Simulation summary

formula, space group, case, method, result
Ir2Rh2Cu, "Cm, No. 8", at 10 GPa, r2SCAN meta-GGA, lowest zone-centre optic mode frequency (negative when imaginary) 151.9 cm^-1
VW, "Cmmm, No. 65", -, SOGGA11, volume 15 Å^3/atom
TaNbTiN3, "Amm2, No. 38", on the lattice of TaNbVN3, HSE06 hybrid DFT, calculated energy gap 0.0 eV
LuZr3N4, "Cmmm, No. 65", -, HSE06 hybrid DFT, DOS within ~0.2 eV of EF 0.239 states/eV per atom